Computed values

Crystal, Symmetry, Functional, E_form [eV/atom]
Pt2TaS4, C2/m, r2SCAN+rVV10, -0.56
Cr3Si-type SnMo3, -, DFT (r2SCAN), 0.06